Calculated properties

SnPtS₄ (space group C2/m), 2D sheet, 1L / PBE+D3(BJ) / ionization energy 6.06 eV
MgSnCTe, (11-20)-oriented slab, around 8 Å in thickness, indices relative to the ordered structure's axes, outermost Te exchanged for Se / DFT (PBE) / E_vac − E_CBM 4.39 eV
half-Heusler yttrium platinum bismuthide, (110) facet, 9.5 Å thick film / DFT (r2SCAN) / γ_surf 1.10 J m⁻²
PtPdSe₂S₂ (space group P2₁/c) / DFT (PBE) / calculated direct gap Eg,dir 0.638 eV
FeNi₂ (space group I4/mmm), (110) facet, 5.3 Å thick film / AM05 / calculated band gap 0.00 eV
cubic BZO (space group Pm-3m), neutral Ba vacancy (V_Ba), 40 atoms/cell / DFT (PBEsol) (remark: doubtful: the moment doesn't fit the electron count, so bands are partly filled on this k-mesh) / net μ_spin per cell 0.936 μB / maximum local spin moment 0.048 μB
WNbSe₂Te₂ (space group P3m1) / DFT (LDA) / density of electronic states g(E) within roughly 0.4 eV on either side of the Fermi level 0.472 states/eV per atom
TiTa2 (space group P-3m1) / SevenNet-0 (machine-learned potential) / formation enthalpy -0.01 eV/atom
ordered Si₀.₅Ge₀.₅ (space group R-3m), (11-20) facet, 3.9 Å film with H-terminated surfaces / DFT (PBEsol) / E_vac − E_CBM 2.93 eV
VWC (space group Pmn2₁) / PET-OMAD-S (machine-learned potential) / Hill-averaged shear modulus GH 140.7 GPa / aggregate Young's modulus Y (VRH) 361.0 GPa
ZnIn2S4 (space group P63mc), sheet, 1 layer / PBE+D3(BJ) / cleavage energy Ecl 0.57 J m⁻²
K₄Mg₃NiF₁₂ (space group Im-3m) / r2SCAN0 (remark: doubtful: it includes the strain energy of another functional's geometry) / E_mix (ref. KNiF₃ and KMgF₃, both Pm-3m) -1.858 meV per atom
CoPdNi (space group P3m1) / DFT (r2SCAN) / density of electronic states g(E) within roughly 0.2 eV on either side of the Fermi level 1.019 states/eV per atom / avg. Fermi velocity vF 3.479 10⁵ m/s / spin polarisation near the Fermi level -71.77 % / maximum local spin moment 2.089 μB
BeZnSnGeP₄ (space group I-4), (100) facet, 10.8 Å thick film / revPBE / E_vac − E_CBM 4.58 eV
bcc iron (space group Im-3m) / DFT (PBE) / unit cell dimension a 2.839 angstrom / volumetric mass density 8.103 g cm⁻³ / average nearest-neighbor distance 2.459 angstrom / shortest interatomic contact 2.459 angstrom; vs experiment: a = 2.86 Å, density 7.87 g/cm³ (α)
L12 AgPt3 (space group Pm-3m), (111) surface, 6.8 Å film / DFT (PBEsol) / calculated band gap 0.00 eV
thallium(I) hexafluorophosphate (space group R-3m), substitutional Cd impurity at the Tl site (Cd_Tl), 1 in every 4, with -1% equibiaxial strain parallel to (0001) in the ordered crystal's frame / HSE06@PBE (remark: doubtful) / calculated maximum bandgap in the neighbourhood of the Fermi energy 2.502 eV
MnNiCl₂I₂ (space group Cm), 2D sheet, 2 ML / rev-vdW-DF2 / cleavage energy Ecl 0.25 J m⁻²
FeCoO₄, 2D sheet / DFT (LDA) / density of electronic states g(E) within roughly 0.4 eV on either side of the Fermi level 0.719 states/eV per atom / spin polarisation near the Fermi level -61.11 % / maximum local spin moment 1.734 μB
BaTaS₃, (10-10)-oriented slab, ≈12 Å thick, S → Te substitution at the outermost S sites / DFT (PBE) / average nearest-neighbor distance 2.675 angstrom / thickness d from the bottommost to the topmost atom 11.02 angstrom / separation between a replacement atom and the closest atom in the rest of the thin film 2.858 angstrom
MgCdZnTe₃ (space group P3m1), (11-20) facet, 4.5 Å thick film / DFT (PBE) / E_vac − E_CBM 3.30 eV
half-Heusler TiPtGe (space group F-43m), (110) surface, 8.5 Å film / DFT (PBE) / average nearest-neighbor distance 2.530 angstrom / slab thickness between the outermost nuclei 6.608 angstrom / shortest interatomic contact 2.485 angstrom
Zn4SnGe3O12 (space group Cm) / MACE-MPA-0 (machine-learned potential) (remark: doubtful: the cell and its end members may not have kept one structure) / E_mix (ref. ZnGeO₃ and ZnSnO₃, both Ibam) 3.440 meV per atom
β-bismuth tetratitanate, substitutional P impurity at the O site (P_O) (site 2 of 6), 9.09% P doping / DFT (PBEsol) (remark: doubtful) / net μ_spin per cell 0.333 μB / maximum local spin moment 0.087 μB